Task: estimate the ωB97M-V/SMD//B3LYP-D4 with no outer waters result for the aqueous [Bi(C3H4N2)(OH)(H2O)4]²⁺ ion (pentagonal pyramidal, singlet, ligand bound by 1 ring N, protonated at ring N; ligand, in any protonation state: pyrazole).
Answer: IAO charge on Bi 1.77 e, intrinsic atomic orbital charge on the pyrazole ligand 0.24 e, average intrinsic atomic orbital (IAO) charge per coordinated water molecule 0.13 e, q_IAO(OH ligand) -0.52 e and IAO charge on the most positive H 0.433 e

Q: What does ωB97M-V/SMD//B3LYP-D4 with no outer waters give for [Bi(H2O)8]³⁺ dissolved in water (square antiprismatic, singlet)?
A: The IAO charge on Bi is 1.86 e, the average intrinsic atomic orbital (IAO) charge per coordinated water molecule is 0.14 e and the IAO charge on the most positive H is 0.435 e.

Task: estimate the ωB97M-V/SMD//B3LYP-D4 with no outer waters result for aqueous [BiF5]²⁻ (distorted square pyramidal, singlet).
Answer: IAO charge on Bi 1.83 e and average net charge per F ligand from IAO population analysis -0.77 e

Task: estimate the ωB97M-V/SMD//B3LYP-D4 with no outer waters result for the aqueous [Bi(C2H5NO2)(OH)(H2O)3]²⁺ ion (distorted pentagonal pyramidal, singlet, ligand bound by 2 carboxyl O, protonated at amine N; ligand, in any protonation state: glycinate).
Answer: IAO charge on Bi 1.79 e, intrinsic atomic orbital charge on the glycinate ligand 0.32 e, average intrinsic atomic orbital (IAO) charge per coordinated water molecule 0.14 e, q_IAO(OH ligand) -0.53 e and IAO charge on the most positive H 0.435 e